formula, space group, system, method, density of states within about 0.4 eV of the Fermi energy [states/eV per atom]
orthorhombic IrAl3, No. 62, "germanium atom occupying an aluminum lattice site (Ge(Al)) (site 1 of 2), 1 in 24", DFT-r2SCAN, 0.228
trigonal Ru4IrNi2, No. 156, "platinum atom occupying a ruthenium lattice site (Pt(Ru)) (site 5 of 8), 12.5% Pt", LDA (VWN), 1.231
trigonal Al3BN2P2, No. 156, "neutral oxygen interstitial defect (O(i)), 32-atom cell", DFT-PBEsol, 0.078
orthorhombic V2WSi6, No. 21, -, r2SCAN+rVV10, 0.390
rhombohedral Ti3Ag3S8, No. 166, "neutral titanium-on-silver antisite defect (Ti(Ag)) (4-fold site), 28-atom cell", BLYP, 0.479
trigonal TiNb5Al2C4, No. 164, "neutral niobium-on-titanium antisite defect (Nb(Ti)), 48-atom cell", DFT-PBEsol, 0.287
rhombohedral Zn3Ga3Al, No. 148, -, optPBE-vdW, 0.302
orthorhombic CrC, No. 63, -, DFT-r2SCAN, 0.547